| Crystal | Symmetry | Theory | Remark | Mixing energy relative to PbTiO3 and BaTiO3 in the P4mm structure [meV/atom] |
|---|---|---|---|---|
| BaPbTi2O6 | I4mm | WC | doubtful: it includes the strain energy of another functional's geometry | 1.616 |